## ordered Ba0.5Sr0.5Cl2 (P4/mmm), superlattice, 1/1 stacking
GW (G0W0@PBE) results
calculated energy gap: 7.38 eV

## molybdenum(IV) selenide, 2D sheet
HSE06@PBE results
E_vac − E_CBM: 3.34 eV